Simulation summary

- wurtzite-derived Mg2PN3, +1% axial strain in the [001] direction: DFT-PBEsol lowest q = 0 optical phonon frequency ν_opt (minus sign if imaginary) 226.1 cm^-1, mean electronic dielectric constant ε_∞ 4.301, polarization-averaged long-wavelength refractive index 2.074
- Mg4GeSiO8 (space group P3m1, No. 156), in the unit cell of Mg4SnSiO8: TPSS calculated band gap 3.67 eV
- ordered Mg0.2Zn0.8Se (space group I-4m2, No. 119), under biaxial strain of -1.5% in the (001) plane: DFT-r2SCAN strain energy E_s 2.520 meV atom⁻¹, average in-plane stress (tensile positive) -1.169 GPa
- ordered Mo0.5W0.5Pt5 (space group C2/m, No. 12): DFT-HSE06 density of states within about 0.4 eV of the Fermi energy 0.689 states/eV per atom, E_mix (ref. WPt5 and MoPt5, both Cmmm) -0.235 meV atom⁻¹
- HgPb2O2Cl2 (space group C2/m, No. 12): DFT (LDA) V/N 20.2 A^3/atom
- MoCu2 (space group C2/c): DFT-PBEsol electron-phonon resistivity at 300 K 45.3 μΩ·cm
- AlGaInSb3 (space group Pmm2, No. 25): r2SCAN+D4 calculated band gap 0.58 eV
- CuIrZr (space group Cmcm, No. 63), at a pressure of 15 GPa: DFT-HSE06 (remark: without LO-TO splitting) maximum zone-center phonon frequency (no LO-TO splitting) 267 cm^-1
- TaHf3CN3 (space group Pm-3m, No. 221): OFR2 ΔH_f -1.58 eV per atom
- ScTiIr (space group P-62m): r2SCAN+SOC V/N 18.1 A^3/atom
- In4CdP4Se (space group R3m, No. 160): DFT-PBEsol V/N 25.9 A^3/atom
- TiZrP2O (space group C2/m, No. 12): DFT-r2SCAN density 4.157 g/cc, average nearest-neighbour interatomic distance 2.186 Å, lattice parameter a 11.06 Å, unit cell dimension b 5.107 Å, lattice constant c 7.048 Å, interaxial angle β in the conventional cell 119.4 degrees
- AlGaMgSeSTe2 (space group P1, No. 1): DFT-r2SCAN (remark: doubtful: two programs disagree under PBEsol) electron band mass 0.48 mₑ
- ZrV5Ga2N2 (space group Amm2): DFT-r2SCAN density 6.776 g/cc, average nearest-neighbour interatomic distance 2.144 Å, lattice parameter a 8.313 Å, unit cell dimension b 2.977 Å, lattice constant c 10.17 Å, mean interatomic distance between zirconium and its 2 nearest neighbouring atoms 2.235 Å
- Al3NiTa2 (space group P6_3/mmc, No. 194), at a pressure of 5 GPa: DFT-PBEsol density of states within about 0.4 eV of the Fermi energy 0.432 states/eV per atom
- ordered ScTe0.5Se0.5 (space group P-6m2, No. 187): DFT-r2SCAN V/N 23.1 A^3/atom